Computed values

gaseous Ge(SMe)4⁺, doublet, cation of: tetrakis(methanethiolato)germane / ωB97X-D3(BJ) / shortest Ge-S distance (center to ligand) 2.155 Å / longest Ge-S distance (center to ligand) 2.239 Å / smallest S-Ge-S angle 80 degrees / largest S-Ge-S angle 120 degrees
single layer of SnS-type GeS, at +4% strain along the armchair axis with the other axis held, uniform polarization reversal at fixed lattice, at the transition state / r2SCAN+rVV10 (remark: not checked against measurements) / shortest Ge-S distance (Ge with 5 neighbors) 2.32 Å / longest Ge-S distance (Ge with 5 neighbors) 3.53 Å